First-principles data

Calculations on the (1 0 0) face of TlNiO3 (thallium nickelate) (Pnma) (8.0 Å thin film) with DFT (r2SCAN) yield a workfunction of 6.13 eV.